Calculated properties

[rev-vdW-DF2 on r2SCAN+rVV10 geometries] one N2 molecule on free-standing monolayer h-BN with a triangular 16-atom hole (ten B and six N) whose 12 rim atoms are replaced by O, the relaxed defect's two sides differ, and one is called the upper (remark: r2SCAN+rVV10 missed its lab check on the few such cases measured): adsorption energy (in its physisorption well on the way in from above, negative if bound) = -0.119 eV
[r2SCAN+rVV10] parallel-plate capacitor of wurtzite-type AlN(0001) with both Al(111) plates grounded, 12 cation planes in the film, lattice mismatch taken up by straining the fcc aluminum, sharp-interface monodomain model (remark: not checked against measurements; an electrode reconstructed): Pz(film center)/Pz(bulk) = 100 %
[LAK on r2SCAN geometries] amorphous indium-zinc oxide (2:1 In:Zn), O atom (bonded to 4 In; 3.63 Å from the defect) at an O vacancy holding two H (charge +2; as one H on metal and a hydroxyl; the missing O was bonded to 4 In; nearest metals In at 1.9 Å, In at 2.4 Å, In at 2.5 Å, In at 2.9 Å and Zn at 3.5 Å) (remark: such values missed their lab check; a learned potential made the glass): NQCC C_Q for ¹⁷O = -2.16 MHz
[optB88-vdW//rev-vdW-DF2] reaction of adsorbed Ru(acac)3 with adsorbed O to Ru(acac)2* + CH3C(O)2CHC(CH3)O* on Ru(10-11), acac: acetylacetonate (remark: the same calculation in rev-vdW-DF2 missed its lab check; close to its periodic image, so may depend on the cell's size; the saddle is only one stage's, and another may be higher; the barrier may be far too high, as the path may not begin at the reactant's lowest pose; DFT didn't follow the whole path): E_act vs. separately adsorbed reactants = 1.78 eV
[ωB97M-V//r2SCAN+rVV10] NF3 adsorbed on fluorinated bixbyite Y2O3(111) with 3.1 bridging F per nm², coverage 0.52 per nm², reacted: split into NO (with O from the surface, on O and Y) and 3 × F (on Y), 3 F-N bonds opened (remark: not checked against measurements; other products may be lower): ΔE_ads, reactive, from the gas phase (exothermic < 0) = -7.06 eV
[harmonic transition-state theory on RPBE//rev-vdW-DF2] surface reaction CHCHCHC_ads → CCHCHC_ads + H_ads on single-crystal Ir(100): log10 of the forward rate coefficient in s⁻¹ at 200 °C = 8.1, log10 of the forward rate coefficient in s⁻¹ at 300 °C = 9.1, log10 of the forward rate coefficient in s⁻¹ at 400 °C = 9.7, log10(k_rev/s⁻¹) at 300 °C, per site at unit coverages = 6.3
[HSE06 on r2SCAN+rVV10 geometries] Sc-doped antipolar orthorhombic Pbca HfO2 with 6.25% Sc on the cation sites and 1.56% charge-compensating O vacancies on the O sites, epitaxial constraint: polar phase (001), biaxial strain 0%, orientation of lowest energy for this phase, 1 SQS, Hf30Sc2O63 (remark: not checked against measurements): calculated bandgap (counting any defect levels) = 5.12 eV
[HISS + one-dimensional multiphonon theory with HSE06 coupling] monoclinic HfO2, interstitial hydrogen atom paired with tantalum incorporated on the hafnium sublattice, total spin moment of 1 μB in the +1 charge state and 0 μB in the 0 charge state, with a metastable structure in the +1 charge state (remark: one charge is never the lowest (negative U); a lower electronic state was found; one vibration describes it poorly; other routes probably dominate; such values missed their lab check badly, and real capture can be far faster): σn(T = 300 K) for direct multiphonon capture of an electron at a defect of charge +1 = 1.9e-16 cm²